Calculated properties

When cubic RuTe$_{2}$ is calculated with r2SCAN, the average on-site force constant of Ru is 226 N/m and the average on-site force constant of Te is 188 N/m.